Computed values

With HISS, we obtain for SrRh2SiGe (space group P4/nmm, no. 129) an energy relative to the Cm structure of 108.2 meV/atom.

Calculations on Zn2SSe (space group P-4m2) with MACE-MPA-0 (machine-learned potential) yield an energy relative to the Cm structure of -2.35 meV/atom.

Calculations on MgZnO2 (space group R-3m) with r2SCAN+D3(BJ) (remark: doubtful: it includes the strain energy of another functional's geometry) yield an energy relative to the Cm structure of -30.94 meV/atom.

Calculations on K2TaNbO6 (space group Fm-3m, no. 225) with LDA (remark: doubtful) yield an energy relative to the Cm structure of 0.580 meV/atom.